Simulation summary

DFT (PBEsol) gives wurtzite Al$_{0.75}$Sc$_{0.25}$N doped with 12.5% La on the cation sites (stress-free, Al$_{30}$Sc$_{12}$La$_6$N$_{48}$ SQS supercell, one configuration) (remark: the same calculation in r2SCAN+rVV10 missed its lab check) a k$_t$^2 of 16.0 %.

RPBE on rescaled rev-vdW-DF2 geometries predicts that one nickel atom incorporated on the molybdenum sublattice of Mo$_3$Si at 4.1 Å below the silicon-terminated (110) face (remark: the same calculation in rev-vdW-DF2 missed its lab check on pure metals) has a substitution energy E$_{sub}$ (Ni from FM bulk Ni, Mo to bulk Mo) of 1.09 eV.

HSE06 hybrid DFT gives O on C's site next to O on C's site in 4H-SiC in P63mc (4H polytype, charge +1, spin 1/2, on the hexagonal site of C and the hexagonal site of C, about C1 symmetry, nucleus: Si with 3 C at 1.87 to 1.88 Å, with the most spin) (remark: this charge is never the stable one) a ∫(ρ↑ − ρ↓) dV over the atom's Voronoi cell of 0.386 electrons, an integrated s spin density inside the atomic PAW sphere of 0.039 electrons, a PAW-sphere p spin population of the atom of 0.145 electrons and an atomic d spin population ρ$_d$ (PAW sphere) of 0.005 electrons.

r2SCAN meta-GGA predicts that an O atom (bonded to 1 In and 2 Ga; to 3 Ga without the defect; 3.50 Å from the defect) at an O vacancy (charge 0; the missing O was bonded to 3 Ga; nearest metals Ga at 1.7 Å, Ga at 1.9 Å, Ga at 2.4 Å, Ga at 2.8 Å and Zn at 3.3 Å) in a-InGaZnO$_4$ (cooling rate 3 K/ps) (remark: such values missed their lab check; a learned potential made the glass) has an electric quadrupole coupling constant C_Q of the O-17 nucleus of 4.65 MHz and a η (EFG) of 0.33.